Calculated properties

crystal & symmetry & method & net magnetic moment [μB per atom] \\
\hline
KCu3Cd(CN)6 & C2 & r²SCAN & 0.00 \\
CaAuCd & P$\bar{6}$2m, #189 & r²SCAN & 0.00 \\
MgPd$_2$ & Pnma, #62 & r²SCAN & 0.00 \\
Li5Fe3Al2O10 & Pm & r²SCAN+U & 0.00 \\
Gd$_2$CF$_2$ & P$\bar{3}$m1, #164 & r²SCAN & 0.00 \\
V$_3$SeBr$_7$ & Cm, #8 & r²SCAN+U+rVV10 & 0.00 \\
CaRe4Al8 & I4/mmm & r²SCAN & 0.00 \\
Ac$_2$O$_2$Se & P$\bar{3}$m1, #164 & GGA-PBE & 0.00 \\
spinel Ni$_3$S$_4$ & - & r²SCAN & 0.04 \\
LaFeRuSi$_2$ & I$\bar{4}$m2, #119 & r²SCAN & 0.06 \\
Mn$_2$SnSeS$_3$ & Amm2, #38 & r²SCAN & 0.00 \\
Mn$_3$RhB & P4mm, #99 & GGA-PBE & 0.00 \\
SnP$_2$S & Pmn2$_1$, #31 & optB86b-vdW & 0.00 \\
CsCeTa2O7 & P4/mmm & r²SCAN & 0.09 \\
Mn$_2$RuPt$_9$ & P$\bar{3}$m1, #164 & r²SCAN & 1.11 \\
Cs2KZn3As3 & P63/mcm & r²SCAN & 0.00 \\
AgAsH$_4$S$_4$ & C2, #5 & r²SCAN & 0.00 \\
Na$_2$ZnH$_4$ & Fddd, #70 & GGA-PBE & 0.00 \\
AgP$_3$H$_6$ & I2$_1$2$_1$2$_1$, #24 & r²SCAN & 0.00 \\
BaRh4Ge2Sb & P4/mmm & r²SCAN & 0.00 \\
Pd$_4$Te$_3$ & R$\bar{3}$m, #166 & r²SCAN+rVV10 & 0.00 \\
MgAg$_2$Sn & Pmma, #51 & GGA-PBE & 0.00 \\
KHS & R3m, #160 & GGA-PBE & 0.00 \\
Ta$_2$Os$_2$Ga & R$\bar{3}$m, #166 & r²SCAN & 0.00 \\
Al$_4$BiSe$_5$ & Pmm2, #25 & r²SCAN+rVV10 & 0.00 \\
CsTaN$_2$Br$_6$ & I$\bar{4}$m2, #119 & r²SCAN+rVV10 & 0.00 \\
K$_2$PbO$_3$ & C2/m, #12 & r²SCAN+rVV10 & 0.00 \\
FeCoGaSi & F$\bar{4}$3m, #216 & r²SCAN & 0.00 \\
Li$_7$ONTe & Ima2, #46 & r²SCAN & 0.00 \\
Sc$_5$Ga$_3$ & R$\bar{3}$m, #166 & r²SCAN & 0.23 \\
CsRbPa2Se6 & Fm-3m & r²SCANh & 0.00 \\
VIBr$_2$ & P$\bar{1}$, #2 & r²SCAN+U+rVV10 & 0.00 \\